Calculated properties

Within RPBE//r²SCAN+rVV10, the reaction Ga* + 3 F* → Ga vacancy + GaF3(g) at a top Ga atom (originally bonded to 6 F) on six-coordinated surface site of GaF3(01-12) (2.01 nm² cell) (remark: not checked against measurements) is found to have an E_des of the etch product of 2.06 eV.
the aqueous cleavage of the Si-O bond of Si(OSiH3)2F-OSiH3 (a cluster model of SiO2) by H3PO4 with H3O⁺ (3 further explicit waters, etchant at 1 mol/L, its parts already together, associative path) was studied in LC-ωPBE-D3(BJ)/SMD//B3LYP-D4 (remark: this method missed its lab check), where its overall free-energy barrier ΔG‡ (25 °C, largest climb from the reactants or any earlier minimum) equals 57.1 kJ/mol and its log10 of the per-bond transition state theory rate in s⁻¹ at 25 °C with 1 M preformed etchant complex equals 2.8.
Within DFT-r2SCAN, a Zn atom (bonded to 4 O at 1.95 to 2.01 Å) in amorphous In-Ga-Zn oxide (In:Ga:Zn = 1:3:6) (defect-free, quenched sample 2) (remark: such values missed their lab check; a learned potential made the glass) is found to have a C_Q(⁶⁷Zn) of 19.3 MHz and a quadrupole asymmetry parameter η of 0.84.
cleavage of the SiH(NCO)–H bond in gas-phase SiH2(NCO) was studied in PBE0-D3(BJ)//ωB97X-D3(BJ) (remark: not checked against measurements), where its bond dissociation energy at 0 K equals 2.61 eV.
Si-Si cleavage by F⁻(aq) in SiGe modeled as the SiH2(OH)-Si(SiH3)2GeH3 cluster (3 further explicit waters, etchant at 1 mol/L, associative path) was studied in ωB97M-V/C-PCM//B3LYP-D4 (remark: this method missed its lab check; in ωB97M-V/SMD it lies below a neighboring minimum, so is no barrier from that side; the vibrations don't confirm a saddle), where its G(TS2) − G(separated reactants) for the Si–Si bond-breaking step at 25 °C equals 17.8 kJ/mol.
Within DFT-r2SCAN, Ti at the coincidence boundary between Mo (110) and TiN (001) (most stable site, one solute atom per 0.84 nm², matched at 12:10 surface cells, rotated by 26.2°, TiN strained by -1.9% and -4.1%) (remark: an idealized interface, with no sites tried inside the TiN) is found to have a closest Ti-N separation at the solute atom of 2.17 Å, a closest Ti-Mo separation at the solute atom of 2.58 Å, a r_min(Ti–Ti) measured from the solute of 2.83 Å, a Bader charge of the Ti solute of 1.20 e, a Hirshfeld-partitioned magnetic moment of solute Ti of 0.00 μB and a Voronoi polyhedral volume of the Ti solute atom of 17.1 Å³.
Within DFT-r2SCAN, an O vacancy holding two H (charge +2) in non-crystalline InGaZnO4 formed by cooling at 270 kelvin per picosecond (remark: not checked against measurements; a learned potential made the glass; without the cell's charged background, about 0.2 eV higher per unit of positive charge; with the core hole its sign may differ; some sites include a lasting rearrangement of the glass) is found to have a mean of 8 per-site averages of the initial-state O 1s XPS binding energy shift for non-hydroxyl oxygen within 4 Å of the defect, with respect to the same atoms in its absence of 0.15 eV, an initial-state O 1s ⟨EB(with defect) − EB(without defect)⟩ over the same non-OH O atoms within 4 Å of the defect (minimum of 8 sites) of 0.05 eV and a maximum over 8 defect sites of the mean initial-state O 1s core-level binding-energy shift of non-hydroxyl O atoms within 4 Å of the defect, relative to the same atoms without the defect of 0.30 eV.
Within CCSD(T)//PBE0-D3(BJ), the gas-phase reaction PH2(hmds) → PH2 + hmds (hmds: bis(trimethylsilyl)amido) (remark: not checked against measurements) is found to have a bond-breaking enthalpy at 298 K of 334.1 kJ/mol.
polar orthorhombic (Pca21) ZrO2 with In on 3.12% of the cation sites and Ta on 3.12% of the cation sites (stress-free, one quasi-random Zr30InTaO64 cell) was studied in DFT-HSE06 (remark: not checked against measurements), where its BH equals 203 GPa and its arithmetic mean of the Voigt and Reuss shear moduli equals 107 GPa.
polar orthorhombic (Pca2_1) ZrO2, Y on 3.12% of cation sites, Ga on 3.12% of cation sites, compensating O vacancies on 1.56% of O sites (stress-free, one quasi-random Zr30YGaO63 cell) was studied in HSE06 on r²SCAN+rVV10 geometries (remark: not checked against measurements), where its computed bandgap energy (counting any defect levels) equals 5.09 eV.
dissociation of adsorbed CNH into CN* and H* on Si-terminated TaSi2(10-12) was studied in harmonic transition-state theory on optB88-vdW//rev-vdW-DF2 (remark: the same calculation in rev-vdW-DF2 missed its lab check on barriers; the surface itself rearranges; the barrier may be far too high, as the path may not begin at the reactant's lowest pose), where its 200 °C forward rate constant, log10(k/s⁻¹) equals 1.7, its 300 °C forward rate constant, log10(k/s⁻¹) equals 3.9, its 400 °C forward rate constant, log10(k/s⁻¹) equals 5.5 and its base-10 logarithm of the per-site reverse rate constant in s⁻¹ at 300 °C and unit coverages equals 4.0.
Within ωB97X-V, the TS of the oxidative addition Mo(CO)5(g) + Si2H6(g) → Mo(SiH3)2(CO)5(g) (singlet path) is found to have an abs(ν_imag) of 144 cm^-1 and a Hirshfeld fragment charge (first reactant) of -0.03 e.
Ir_2/Si(100)-p(2×2), clean, asymmetric dimers (lowest form found, including any reaction with the surface) was studied in HSE06+D3(BJ)//r²SCAN+rVV10 (remark: the same calculation in r2SCAN+rVV10 missed its lab check; may include a change of the surface itself; an atom lies within the surface; it reacts with the surface, and a lower structure may well be missing; the program warned about an electronic state), where its binding energy per atom relative to free atoms (positive = bound) equals 6.49 eV.
the reaction CH3NH* → CH3* + NH* on Co(0001) was studied in harmonic transition-state theory on rev-vdW-DF2 (remark: this method missed its lab check on barriers), where its 200 °C forward rate constant, log10(k/s⁻¹) equals 1.6, its 300 °C forward rate constant, log10(k/s⁻¹) equals 3.6, its 400 °C forward rate constant, log10(k/s⁻¹) equals 5.1 and its base-10 logarithm of the per-site reverse rate constant in s⁻¹ at 300 °C and unit coverages equals -2.6.
Mo in Im-3m (in biaxial tension in (111), equal strains in the plane, free along its normal) was studied in DFT-r2SCAN (remark: past the first instability in r2SCAN), where its energy relative to the unstrained crystal at 18% in-plane biaxial strain equals 956.2 meV/atom, its energy relative to the unstrained crystal at 20% in-plane biaxial strain equals 1119.8 meV/atom, its energy relative to the unstrained crystal at 22% in-plane biaxial strain equals 1284.2 meV/atom and its energy relative to the unstrained crystal at 24% in-plane biaxial strain equals 1447.9 meV/atom.
Within DFT-HSE06, delta-Ni2Al3 (remark: not checked against measurements) is found to have a G/A (ballistic) across (0001) of 0.449 ×10¹⁵ S/m², a G/A (ballistic) across (10-10) of 0.596 ×10¹⁵ S/m², a G/A (ballistic) across (11-20) of 0.587 ×10¹⁵ S/m², a G/A (ballistic) across (10-11) of 0.567 ×10¹⁵ S/m² and a ballistic conductance per area, mean over all planes of 0.555 ×10¹⁵ S/m².
A Zr atom (bonded to 4 Br, and to 3 Cu of the surface) of intact adsorbed ZrBr4 on bare Cu(111) (coverage 1.14 per nm²) was studied in r²SCAN on r²SCAN+rVV10 geometries, where its net Bader charge of the zirconium atom in the ground state equals 1.91 e, its Zr Bader charge (core-hole state, incl. hole charge) equals 1.50 e and its adsorbate Bader electron gain in the core-hole state (overstates charge transfer) equals 1.21.
Within PBEsol + Landauer transport, the C54 TiSi2(001) / about 5 Å of melt-quenched TiN / C54 TiSi2(001) junction (the lowest in energy of 3 small samples, listed from the bottom up, close-packed rows parallel, with a the shortest axis and c the longest) (remark: the same calculation in r2SCAN missed its lab check on sharp joins of pure metals; a learned potential made the glass; the film has reacted with the leads) is found to have an area-specific resistance of 4.02 fΩ m², an average reflection probability R of 68.4 % and a G/A (Landauer) of 0.1699 ×10¹⁵ S/m².
Within DD-r²SCAN, Ir_Ga in CuAu-I ordered In0.5Ga0.5As (net spin 0 μB at charge +2 and 1 μB at charge +1) (remark: from an extrapolated curve; such barriers missed their lab check, and real ones can be far lower) is found to have a classical barrier for electron capture at charge state +2 (configuration-coordinate diagram) of 0.32 eV.
Within one-shot HSE06 on r²SCAN+rVV10 orbitals and geometries, an isolated slab with 8 metal-atom layers built from bulk P21/c HfO2 in the (110) orientation (with 3 H2O taken up on each face per 38 Å² cell) (remark: not checked against measurements; sensitive to the arrangement of H; the k-mesh can miss a band edge) is found to have an ionisation energy I (mean of top and bottom faces) of 6.90 eV, an electron affinity referenced to the mean vacuum level of the two surfaces of 0.94 eV and a computed bandgap energy (counting any surface states) of 5.96 eV.
Within r²SCAN+rVV10, Ti-doped antipolar orthorhombic Pbca HfO2 with 18.8% of the cation sites occupied by Ti (stress-free, one quasi-random Hf26Ti6O64 cell) is found to have a mean Ti charge state from Bader partitioning, positive for electron loss of 2.36 e, a mean Hf charge state from Bader partitioning, positive for electron loss of 2.73 e and a mean O charge state from Bader partitioning, positive for electron loss of -1.33 e.
Within PBE0-D3(BJ)/SMD//B3LYP-D4 with 12 explicit outer waters, the formation of [Fe(OH)4]²⁻(aq) and H⁺(aq) from [Fe(OH)3(H2O)]⁻(aq) (remark: the same calculation in ωB97M-V/SMD missed its lab check; the method's mean absolute error on like measurements is 2.2 log units) is found to have a dissociation constant (pKa, 25 °C) of 12.3.
an isolated slab with 8 metal-atom layers built from bulk P21/c Hf0.5Zr0.5O2 in the (-101) orientation (Hf and Zr in alternate planes, with 1 × (3 O replaced by 2 N) on each face per 35 Å² cell) was studied in PBEsol on r²SCAN+rVV10 geometries (remark: not checked against measurements), where its surface formation energy (mean of both faces, relative to the crystal and free NH3 and H2O at 0 K) equals 3.25 J/m2, its excess energy over the bulk monoclinic (P21/c) polymorph and free NH3 and H2O molecules at 0 K equals 888.4 meV per cation, its energy of the substituted film plus released H2O minus that of the bare film plus consumed NH3, per 3 O replaced by 2 N equals 4.039 eV and its magnitude of the vacuum-level step across the film equals 0.01 eV.
A freestanding 2.96-nm-thick (110)-oriented thin film of Al in Fm-3m (21 atomic layers, 300 K, current along [001]) was studied in RPBE on rescaled r²SCAN geometries (remark: not checked against measurements), where its width-normalised ballistic conductance for a chemical potential shift of -0.2 eV equals 46.6 G₀/nm, its width-normalised ballistic conductance for a chemical potential shift of -0.1 eV equals 48.4 G₀/nm, its width-normalised ballistic conductance for a chemical potential shift of +0.1 eV equals 46.6 G₀/nm and its width-normalised ballistic conductance for a chemical potential shift of +0.2 eV equals 46.6 G₀/nm.